## Bi2Sb2SeTe5, neutral Te vacancy (next to 2 Bi and 1 Sb) in a sheet, 20-atom cell
HSE06 results
remark: doubtful
conduction band minimum below the vacuum level: 4.34 eV

## Ga2AsCl (Pmn21), (100) surface, 4.0 Å film
r2SCAN results
conduction band minimum below the vacuum level: 3.97 eV

## BaBiO2Br (I4mm), (100) surface, 4.1-Å-thick slab
SCAN results
conduction band minimum below the vacuum level: 2.78 eV

## Sc2InN3 (P-3m1), (10-10) surface, 11.2-Å-thick slab
PBE results
conduction band minimum below the vacuum level: 3.04 eV

## PbCdSSe (R3m), (11-20) surface, 6.1-Å-thick slab
PBEsol results
conduction band minimum below the vacuum level: 3.49 eV

## ordered Hg0.25Zn0.75S (P3m1), (11-20) surface, 7.7-Å-thick slab
HSE06@PBE results
conduction band minimum below the vacuum level: 3.74 eV

## zinc dichloride (Pna2_1), (100) surface, 6.4-Å-thick slab
PBEsol results
conduction band minimum below the vacuum level: 3.02 eV

## germanium monotelluride, (11-20) thin film, thickness of about 8 Å, with substitution of the outermost Ge by Sn
rev-vdW-DF2 results
conduction band minimum below the vacuum level: 4.05 eV

## MoCrO5S (Pm), sheet, 1 layer
PBE results
remark: doubtful
conduction band minimum below the vacuum level: 6.51 eV

## cubic boron nitride, (110) surface, 16.7-Å-thick slab
HSE06@PBE results
conduction band minimum below the vacuum level: 3.62 eV
measured: BN (cubic, F-43m): electron affinity -0.3 eV

## ordered HgS0.5Te0.5 (R3m), (11-20) surface, 4.4-Å-thick slab
PBEsol results
conduction band minimum below the vacuum level: 4.01 eV

## ordered Ga0.5Al0.5N (P3m1), (11-20) surface, 7.9-Å-thick slab
HSE06@PBE results
conduction band minimum below the vacuum level: 3.18 eV